First-principles data

| formula | case | theory | remark | result |
|---|---|---|---|---|
| non-crystalline Ga-Zn oxide of metal composition Ga:Zn = 1:1 | Ga atom (bonded to 4 O at 1.82 to 1.92 Å), quenched sample no. 6, free of defects | DFT (r2SCAN) | such values missed their lab check; a learned potential made the glass | quadrupole coupling C_Q of ⁷¹Ga -18.1 MHz; field-gradient asymmetry η 0.81 |
| non-crystalline In-Ga oxide of metal composition In:Ga = 1:2 | Ga atom (bonded to 4 O; 3.14 Å from the defect) at interstitial H (charge -1; as H on metal; nearest metals Ga at 1.6 Å, Ga at 1.8 Å, Ga at 2.9 Å, Ga at 3.1 Å and In at 3.2 Å) | HSE06 on r2SCAN geometries | such values missed their lab check; a learned potential made the glass; usually not the lowest form at this charge; includes a lasting rearrangement of the glass | quadrupole coupling C_Q of ⁷¹Ga 11.4 MHz |
| amorphous Ga-Zn oxide (Ga:Zn = 2:1) | Ga atom (with a share of the trapped electrons; neighbours O at 1.89, 1.91 and 1.92 Å; nearest metal Ga at 2.55 Å; 1.58 Å from the defect) at an O vacancy holding one H (charge -1; as H on metal; the missing O was bonded to 3 Ga; nearest metals Ga at 1.6 Å, Ga at 1.7 Å, Ga at 2.2 Å, Zn at 3.3 Å and Ga at 3.5 Å) | HSE06 on r2SCAN geometries | such values missed their lab check; a learned potential made the glass; metals trap two of the electrons | quadrupole coupling C_Q of ⁷¹Ga -21.7 MHz; field-gradient asymmetry η 0.41 |
| amorphous In-Ga-Zn oxide (In:Ga:Zn = 1:3:2) | Ga atom (bonded to 4 O; 3.70 Å from the defect) at an O vacancy (charge 0; the missing O was bonded to 1 In and 2 Zn; nearest metals Zn at 1.8 Å, In at 1.8 Å, Zn at 1.8 Å, In at 3.4 Å and In at 3.4 Å) | HSE06 on r2SCAN geometries | such values missed their lab check; a learned potential made the glass | quadrupole coupling C_Q of ⁷¹Ga 27.6 MHz |
| amorphous-phase Ga$_2$O$_3$ | Ga atom (bonded to 5 O; to 4 O without the defect; 2.59 Å from the defect) at interstitial H (charge -1; as a hydroxyl; nearest metals Ga at 2.4 Å, Ga at 2.6 Å, Ga at 2.6 Å, Ga at 2.7 Å and Ga at 2.8 Å) | DFT (r2SCAN) | such values missed their lab check; a learned potential made the glass; metals trap two of the electrons; includes a lasting rearrangement of the glass | quadrupole coupling C_Q of ⁷¹Ga 17.2 MHz; field-gradient asymmetry η 0.40 |
| amorphous mixed oxide of indium, gallium and zinc in the atomic proportions 2:3:1 | Ga atom (bonded to 4 O; 3.39 Å from the defect) at an O vacancy (charge 0; the missing O was bonded to 2 Ga and 1 Zn; nearest metals Ga at 0.9 Å, Ga at 2.0 Å, Zn at 2.2 Å, Zn at 2.9 Å and Ga at 3.2 Å) | HSE06 on r2SCAN geometries | such values missed their lab check; a learned potential made the glass; includes a lasting rearrangement of the glass | quadrupole coupling C_Q of ⁷¹Ga 10.8 MHz |
| non-crystalline Ga-Zn oxide of metal composition Ga:Zn = 5:1 | Ga atom (bonded to 4 O at 1.82 to 1.89 Å), quenched sample no. 3, free of defects | DFT (r2SCAN) | such values missed their lab check; a learned potential made the glass | quadrupole coupling C_Q of ⁷¹Ga -16.6 MHz; field-gradient asymmetry η 0.72 |
| amorphous mixed oxide of indium, gallium and zinc in the atomic proportions 1:4:1 | Ga atom (bonded to 5 O; 2.42 Å from the defect) at interstitial H (charge +1; as a hydroxyl; nearest metals Ga at 2.4 Å, Ga at 2.4 Å, Ga at 2.8 Å, Zn at 2.9 Å and Ga at 3.0 Å) | DFT (r2SCAN) | such values missed their lab check; a learned potential made the glass | quadrupole coupling C_Q of ⁷¹Ga -17.3 MHz; field-gradient asymmetry η 0.77 |